1. monoclinic Ga$_2$O$_3$, vanadium-for-Ga substitution, Ga site with 6 O ligands, mean bond length 2.00 Å, net spin moment 0 μB when the charge is +2 and 1 μB when it is +1, metastable geometry at charge +2: DD-r2SCAN mass-weighted displacement ΔQ between the charge states (+2/+1) 3.01 amu^½ Å, largest displacement of an atom between the charge states (+2/+1) 0.16 Å
2. Cu at the Σ3(112)[1$\bar{1}$0] symmetric tilt GB in fcc Rh, occupying Rh lattice sites, 5.65 solutes per nm²: PBEsol + Landauer transport (remark: the same calculation in r2SCAN missed its lab check on pure metals' clean boundaries; may not be converged) specific resistance added to the clean boundary's 0.079 fΩ m², specific resistance 0.465 fΩ m², mean electron reflection probability 51.6 %, Landauer conductance per area 1.112 ×10¹⁵ S/m²
3. Ga-Zn-O in the amorphous phase (Ga:Zn at. ratio 5:1), Ga atom (bonded to 6 O; 3.55 Å from the defect) at interstitial H (charge +1; as a hydroxyl; nearest metals Ga at 2.5 Å, Ga at 2.6 Å, Ga at 3.1 Å, Ga at 3.4 Å and Ga at 3.5 Å): r²SCAN (remark: such values missed their lab check; a learned potential made the glass; the sign means little, as η is near 1) quadrupole coupling C_Q of ⁷¹Ga 6.5 MHz, field-gradient asymmetry η 0.91
4. 3C-SiC (space group F-43m), Cr on Si's site, 3C polytype, charge +1, spin 1/2, about D2d symmetry, nucleus: Cr with 4 C at 1.89 to 1.90 Å, part of the defect and with the most spin: DD-PBE0 on HSE06 geometries (remark: not checked against measurements) quadrupole coupling eQVzz/h of ⁵³Cr -26.3 MHz
5. CH$_3$OH* → CH$_2$OH* + H* on Ru(10$\bar{1}$5) with 1.2 nm⁻² of preadsorbed 1,3-cyclohexadiene, 1.69 nm² cell, chd: 1,3-cyclohexadiene: rev-vdW-DF2 (remark: not checked against measurements) reaction energy (each species adsorbed separately) -0.30 eV
6. amorphous InGaZnO$_4$ quenched at 3 K/ps, Zn atom (bonded to 5 O; 3.16 Å from the defect) at interstitial H (charge +1; as a hydroxyl; nearest metals Ga at 2.4 Å, Zn at 2.5 Å, In at 2.6 Å, In at 3.1 Å and Zn at 3.1 Å): r²SCAN (remark: not checked against measurements; a learned potential made the glass; without the cell's charged background, about 0.2 eV higher per unit of positive charge; with the core hole its sign may differ) initial-state Zn 1s binding-energy shift (relative to its element's mean in the defect-free film) 0.30 eV, initial-state Zn 1s binding-energy shift (relative to the same atom without the defect) 0.13 eV
7. RuSi (space group Pm-3m), dissolved Pt, rich limits set by the pure elements or spontaneous vacancies, ignoring other compounds: r²SCAN (remark: this method missed its lab check; this route is in doubt) equilibrium activation energy of diffusion by Si vacancies, from its most stable site (Ru-rich) 4.19 eV, equilibrium activation energy of diffusion by Si vacancies, from its most stable site (Si-rich) 5.00 eV
8. W (space group Im$\bar{3}$m), ordered alloy with nickel at a site fraction x = 1/16 on the tungsten sublattice, uncharged W$_{15}$Ni ordered cell, symmetry Pm-3m, pulled along [100] under uniaxial stress: r²SCAN transverse strain (along [010], at 1% tensile strain) -0.3 %, transverse strain (along [010], at 2.5% tensile strain) -0.7 %, transverse strain (along [010], at 5% tensile strain) -1.5 %, transverse strain (along [010], at 7.5% tensile strain) -2.2 %, transverse strain (along [010], at 10% tensile strain) -3.0 %, transverse strain (along [010], at 12.5% tensile strain) -3.9 %
9. transition state of the gas-phase reaction Mo(N(CH3)2)4 + Si(OH)(NH2)3 → Mo(OSi(NH2)3)(N(CH3)2)3 + HN(CH3)2, singlet path; second reactant: a molecular model of a silanol on nitride; surface modeled: silicon nitride: ωB97X-D3(BJ) magnitude of the imaginary frequency 824 cm-1, total Hirshfeld charge on the first reactant's atoms 0.15 e
10. bare InAs(110), etch step *InCl2 + Cl2(g) → *InCl2-Cl + Cl (on 1 As) (Cl2 splitting its Cl-Cl bond; once the site has reacted with 2 Cl2), 1.57 nm² cell: r2SCAN+rVV10 (remark: the saddle covers only a later part of the step; the saddle may be that of another motion) In-Cl distance at the transition state (a bond that the reaction forms) 6.74 Å, Cl-Cl distance at the transition state (a bond that the reaction breaks) 2.12 Å, lower bound on the transition state's imaginary frequency 16 cm-1
11. Ni(tmeda)Cl2* + AlCl3* → Ni(tmeda)Cl* + AlCl4* on Al-terminated NiAl(100), tmeda: tetramethylethylenediamine: optB88-vdW//rev-vdW-DF2 (remark: the same calculation in rev-vdW-DF2 missed its lab check) activation barrier from the separately adsorbed reactants 0.23 eV
12. freestanding (110)-oriented tetragonal Hf$_{0.5}$Zr$_{0.5}$O$_2$ (P42/nmc) thin film with a thickness of 6 cation layers, orientation given in the axes of a 3.6 × 3.6 × 5.2 Å cell, Hf planes alternating with Zr planes, 1 HF per surface, in-plane cell area 26 Å²: HSE06 on r2SCAN+rVV10 geometries (remark: not checked against measurements; the bare film is only metastable; it may have no barrier to the lower form; only metastable) energy change from the bare film (per HF taken up, negative if favorable) -2.194 eV